## tetragonal Na$_{2}$Al(OH)$_{4}$Cl in P4/nmm, #129
r²SCAN shifted to the HSE06 gap results
n(0): 1.51
electronic part of the relative permittivity (ε$_{el}$): 2.27
refractive index at a wavelength of 589 nm: 1.52
birefringence in the long-wavelength limit: 0.013
Δn(589 nm): 0.014
V-number: 62

## monoclinic rubidium cerium actinium sulfide Rb$_{2}$CeAcS$_{4}$ in P2/m, #10
r²SCAN+rVV10 shifted to the HSE06 gap results
n(0): 1.95
electronic part of the relative permittivity (ε$_{el}$): 3.81
refractive index at a wavelength of 589 nm: 2.00
birefringence in the long-wavelength limit: 0.079
Δn(589 nm): 0.090
V-number: 29